CrIr₂ in Pnma was studied in r2SCAN, where its ΔE_f equals -0.2 eV/atom.
Within r2SCAN, copper selenite in P2₁/c is found to have a single-crystal elastic constant C11 of 88.0 GPa, a single-crystal elastic constant C12 of 28.5 GPa, a single-crystal elastic constant C13 of 30.7 GPa, a single-crystal elastic constant C22 of 61.8 GPa, a single-crystal elastic constant C23 of 31.9 GPa and a single-crystal elastic constant C33 of 96.6 GPa.
Within r2SCAN+rVV10, F₇KO₄Re₂ in P2/c is found to have a Bader partial charge averaged over K sites of 0.93 e, a Bader partial charge averaged over Re sites of 3.22 e, a Bader partial charge averaged over O sites of -0.72 e and a Bader partial charge averaged over F sites of -0.64 e.
Within r2SCAN+U, O₈Si₂Sr₃V in P3̄m1 is found to have a net magnetic moment μ of 0.0 Bohr magnetons per atom.
Within r2SCAN, Pd₇Sr₃Zn₂ in R3̄m is found to have a shortest Pd–Zn distance of 2.56 Å, a Pd–Pd nearest-neighbor distance of 2.78 Å, a shortest Sr–Pd distance of 3.22 Å and a shortest Sr–Zn distance of 3.24 Å.
CsK2TaO4 in I-42m was studied in r2SCAN, where its conduction-band density-of-states effective mass equals 0.53 m₀, its conduction-band effective DOS at 300 K equals 9.7e+18 per cm³, its energy distance from the lowest conduction band to the next equals 2.01 eV, its valence-band hole effective mass equals 10 m₀, its hole DOS mass m_dh equals 16 m₀ and its 300 K effective density of valence-band states N_V equals 1.5e+21 per cm³.
Within r2SCAN, KPuO2 in P63/mmc is found to have a conduction-band effective mass parallel to the ab plane of 6.6 m₀ and a m_e* along c of 14 m₀.
Within r2SCAN, LiCrHfS4 in Imma is found to have a mean Cr spin moment together with the spin it induces in its surroundings of 3 Bohr magnetons.
Within r2SCAN, C₂Sc₃Se₂Y in P3m1 is found to have a colour parameter L* of 70, an a* of -5, a b* coordinate in CIELAB colour space of 7 and a C* value in CIELAB color space of 8.
BaCaLa₂Se₄ in P2/m was studied in r2SCAN+rVV10, where its G-modulus equals 32.4 GPa, its Young modulus equals 82.3 GPa, its Poisson coefficient equals 0.27, its crystallographic density D_x equals 5.46 g/cc, its hydrostatic bulk modulus equals 59.4 GPa and its A^U equals 1.9.
Y2Co3Al in R-3m was studied in r2SCAN, where its J_s equals 0.45 T and its spin polarization P at the Fermi energy equals -19 %.
Within HSE06, Co₂F₂MgO₈P₂ in P1̄ is found to have a computed direct band gap of 2.44 eV.
Within r2SCAN, BaSc2S4 in Cmcm is found to have a splitting of the top two valence bands of 0.00 eV.
NiO₂Pt in R3̄m was studied in r2SCAN+U, where its magnitude of the Ni spin magnetic moment with spin-orbit coupling equals 1.40 Bohr magnetons, its magnitude of the Pt spin magnetic moment with spin-orbit coupling equals 0.20 Bohr magnetons and its net spin magnetic moment including spin–orbit interaction equals 1.04 μB per formula unit.
Within r2SCAN, BaCa₂PdSr in P4/mmm is found to have a D(E_F) of 0.66 per eV per atom.
La6RhCl11 in C2/m was studied in r2SCAN+rVV10, where its ΔE_f equals -2.5 eV/atom.
Within r2SCAN+rVV10 shifted to the HSE06 gap, niobium tetrafluoride in I4/mmm is found to have an ordinary refractive index at 589 nm of 1.79 and a RI at 589 nm (along c) of 1.75.
Mg3CuSi2 in Pnma was studied in r2SCAN, where its reflectance dip wavelength equals 440 nm and its reflectance at the dip equals 49 %.
B₃MoV in Cmcm was studied in r2SCAN, where its colour parameter L* equals 81, its a* equals 0.00, its b* coordinate in CIELAB colour space equals 0.00 and its C* value in CIELAB color space equals 0.00.
C₁₈H₁₅N₃O in P1̄ was studied in r2SCAN+rVV10, where its electric field gradient (EFG) V_zz at oxygen nuclei equals -14.7 ×10²¹ V/m², its asymmetry parameter of the electric field gradient at O equals 0.22, its magnitude of the O quadrupole coupling constant equals 9.12 MHz and its maximum oxygen nuclear quadrupole resonance (NQR) frequency equals 2.71 MHz.
Within r2SCAN, Cu₄HfZn in F4̄3m is found to have a V/N of 13 Å3/atom.
Within r2SCAN, Ni₂Sc₃Zr in Pmc2₁ is found to have a mean imaginary part of the interband dielectric function from 800 to 2500 nm of 28.
Ag₂Au₃Ge in Cmmm was studied in r2SCAN, where its worst-axis resistivity scaling figure of merit ρ_0 × λ equals 14.1 ×10⁻¹⁶ Ω m².
Within r2SCAN+rVV10, C5H12ClN3O2 in P21 is found to have a C 2p orbital occupancy per atom of 2.5, a mean energy of the filled carbon 2p states measured from the valence band edge of -4.97 eV, a H 1s orbital occupancy per atom of 0.6, a mean energy of the filled hydrogen 1s states measured from the valence band edge of -6.03 eV, an O 2p orbital occupancy per atom of 4.7 and a mean energy of the filled oxygen 2p states measured from the valence band edge of -2.68 eV.
Ba₂Cs₃Te₆U in C2/m was studied in r2SCAN+rVV10, where its Cs 5p orbital occupancy per atom equals 6.0, its mean energy of the filled cesium 5p states measured from the valence band edge equals -8.23 eV, its Ba 5p orbital occupancy per atom equals 6.0, its mean energy of the filled barium 5p states measured from the valence band edge equals -12.53 eV, its U 6d orbital occupancy per atom equals 2.6 and its U 5f orbital occupancy per atom equals 2.9.
Within r2SCAN, TaNb12Ir3 in Pmmm is found to have a spectral extent of optical hyperbolicity of 0.00 eV and a mean imaginary part of the interband dielectric function from 800 to 2500 nm of 68.
AgK₂P in Cmcm was studied in r2SCAN+rVV10 shifted to the HSE06 gap, where its refractive index for 589 nm light polarised parallel to the a-axis equals 2.54, its refractive index for 589 nm light polarised parallel to the b-axis equals 3.10 and its RI at 589 nm (along c) equals 3.51.
Y4PdAg2Al in R-3m was studied in r2SCAN, where its Y 4d orbital occupancy per atom equals 2.1, its occupied Y 4d band center relative to the Fermi level equals -2.05 eV, its Pd 4d orbital occupancy per atom equals 9.3, its occupied Pd 4d band center relative to the Fermi level equals -3.38 eV, its Ag 4d orbital occupancy per atom equals 9.7 and its occupied Ag 4d band center relative to the Fermi level equals -5.33 eV.
FeO₅PZn in Cc was studied in r2SCAN+U, where its electric field gradient (EFG) V_zz at phosphorus nuclei equals 1.69 ×10²¹ V/m² and its asymmetry parameter of the electric field gradient at P equals 0.41.
Bi₂Ir₃S₂ in C2/m was studied in r2SCAN, where its unscreened free-carrier plasma energy ħω_p equals 2.65 eV, its smallest principal value of unscreened ħω_p equals 2.36 eV, its lowest volume plasmon energy E_p equals 20.31 eV, its solar absorptance at zero transmittance equals 53 %, its visible light transmission (VLT) through a 10 nm film equals 27 % and its spectral extent of optical hyperbolicity equals 0.00 eV.
Within r2SCAN, Cu₆LaZn₆ in Immm is found to have an imaginary part of the interband dielectric function at 3 eV of 8.1 and an imaginary part of the interband dielectric function at 5 eV of 6.7.
Within r2SCAN, BaH₆NaRh in F4̄3m is found to have a single-crystal elastic constant C11 of 62.8 GPa, a single-crystal elastic constant C12 of 20.7 GPa and a single-crystal elastic constant C44 of 12.7 GPa.